{"compound": "monoclinic HfO2", "space_group": "P21/c", "system": "F on O's site next to F on O's site, charge -1, spin 1/2, on the O site with 3 Hf at a mean 2.08 Å and the O site with 3 Hf at a mean 2.08 Å, about C1 symmetry, nucleus: O with 3 Hf at 2.02 to 2.09 Å, 3.64 Å from the atom with the most spin", "method": "r2SCAN on HSE06 geometries", "remark": "in a test radical the isotropic part was over 25% off the all-electron value", "¹⁷O hyperfine coupling (Axx + Ayy + Azz)/3 [MHz]": -15.5, "uniaxial hyperfine constant b of the oxygen-17 nucleus (A∥ = a + 2b) [MHz]": -5.01}
{"compound": "alpha-quartz SiO₂", "system": "N at an interstitial site (Nᵢ), charge 0, spin 1/2, about C1 symmetry, nucleus: O with 1 N at 1.31 Å, part of the defect and with the most spin", "method": "HSE06 hybrid DFT", "¹⁷O hyperfine coupling (Axx + Ayy + Azz)/3 [MHz]": -43.7, "uniaxial hyperfine constant b of the oxygen-17 nucleus (A∥ = a + 2b) [MHz]": -99.6, "oxygen-17 quadrupole coupling constant (QCC) [MHz]": 15.3, "ηQ": 0.52, "spin density integrated over the atom's Voronoi cell [electrons]": 0.575, "site-projected net spin of s character (PAW sphere) [electrons]": 0.009}
{"compound": "alpha-Al₂O₃", "system": "Fe incorporated on the Al sublattice (FeAl), charge -2, spin 3/2, about C3 symmetry, nucleus: O with 4 Al at 1.85 to 1.97 Å, 3.23 Å from the atom with the most spin, mean of 3 alike", "method": "r2SCAN on HSE06 geometries", "remark": "in a test radical the isotropic part was over 25% off the all-electron value", "¹⁷O hyperfine coupling (Axx + Ayy + Azz)/3 [MHz]": -0.36, "uniaxial hyperfine constant b of the oxygen-17 nucleus (A∥ = a + 2b) [MHz]": -0.40}
{"compound": "monoclinic InGaZnO₄ (indium gallium zinc oxide)", "space_group": "P2/m", "system": "H at an interstitial site next to Li incorporated on the Zn sublattice (Hᵢ–Li_Zn), Ga and Zn ordered in rows, charge +1, spin 1/2, about C1 symmetry, nucleus: O with 2 Ga at 1.97 to 1.98 Å and 1 Li at 2.01 Å, with the most spin", "method": "HSE06 hybrid DFT", "¹⁷O hyperfine coupling (Axx + Ayy + Azz)/3 [MHz]": -52.3, "uniaxial hyperfine constant b of the oxygen-17 nucleus (A∥ = a + 2b) [MHz]": -121, "oxygen-17 quadrupole coupling constant (QCC) [MHz]": -12.1, "ηQ": 0.43, "spin density integrated over the atom's Voronoi cell [electrons]": 0.788, "site-projected net spin of s character (PAW sphere) [electrons]": 0.012}